{"formula": "TiNi2Si6(10-10) surface", "sg": "P-3m1", "case": "slab thickness = 12.8 Å", "xc": "r²SCAN", "work function [eV]": 4.89}
{"formula": "anti-CdI2-type Ti2O", "case": "tungsten-for-titanium substitution (WTi), site fraction 1/18", "xc": "TM", "near-Fermi-level density of states (DOS, window half-width ≈ 0.4 eV) [states/eV per atom]": 0.465}